Simulation summary

1. Mg2GeO4 [Fddd], neutral Mg vacancy, 28-atom cell: PBEsol+D3(BJ) net spin magnetization integrated over the cell 2 Bohr magnetons, maximum local spin moment 0.233 Bohr magnetons
2. HfZrBiSb, (11-20) film, about 10 Å thick: LDA work function Φ 4.22 eV